DFT results

Task: estimate the hybrid DFT (HSE06) result for Cd3Zn2SeSTe3 (No. 8).
Answer: average volume per atom 29.2 A^3/atom

Q: What does hybrid DFT (HSE06) give for YBiO2F2 (No. 115)?
A: The theoretical VBM–CBM gap is 3.28 eV.

Q: What does MACE-MPA-0 (machine-learned potential) give for PtNi3O6 (platinum nickel oxide) (No. 146) (+2% (0001) biaxial strain)?
A: The strain-induced change in total energy is 5.859 meV per atom and the mean in-plane stress σ_∥ (positive = tensile) is 4.560 GPa.

Task: estimate the hybrid DFT (HSE06) result for MgSc3O (magnesium scandium oxide) (No. 47) (remark: without LO-TO splitting).
Answer: highest optical phonon frequency at Γ 453 cm^-1

Q: What does PBE0 give for NaBiTi2O6 (bismuth sodium titanate) (No. 99)?
A: The theoretical VBM–CBM gap is 4.67 eV.
In the lab, Na0.5Bi0.5TiO3 (alloy, R3c) shows an optical gap of 3.03 eV (ceramic, direct-gap Tauc plot, UV-visible Tauc plot).

Q: What does PET-OMat-S (machine-learned potential) give for the Ti-Al-Ag compound Ti2Al3Ag3 (No. 6) (remark: doubtful: the cells may differ in a second way, such as a distortion that only some of them made, so their differences needn't come from the stated change)?
A: The E_form is -0.18 eV/atom.

Q: What does PET-OMat-S+D3(BJ) (machine-learned potential) give for BaCaAs2 (barium calcium arsenide) (No. 187) (uniaxially strained by -2% along [1-100]) (remark: without LO-TO splitting)?
A: The highest optical phonon frequency at Γ is 205 cm^-1.

Q: What does Hartree-Fock give for Zn3V2O8 (zinc orthovanadate) (No. 2)?
A: The average volume per atom is 12.9 A^3/atom.

Task: estimate the AM05 result for the Mg-Sc-Zr compound Mg2Sc2Zr (No. 139).
Answer: average volume per atom 22.9 A^3/atom

Q: What does r2SCAN+D3(BJ)-ATM give for wurtzite gallium(III) phosphide (No. 186)?
A: The total (electronic + ionic) dielectric constant is 11.0.
In experiments on GaP (zinc blende, F-43m), the static permittivity is 11.11 (300 K).

Task: estimate the DFT (r2SCAN) result for La3AlO (lanthanum aluminum oxide) (No. 221) ([110]–[001] shear strain: +2.25%).
Answer: electronic density of states near the Fermi level (within about 0.2 eV) 0.564 states/eV per atom, isotropically averaged Drude plasma energy 3.852 eV, directionally averaged resistivity–mean free path product 18.68 10⁻¹⁶ Ω m², strain-induced change in total energy 1.489 meV per atom and τ 0.828 GPa

Q: What does DFT (r2SCAN) give for Zr2ZnGa5 (Cmmm)?
A: The E_form is -0.43 eV/atom.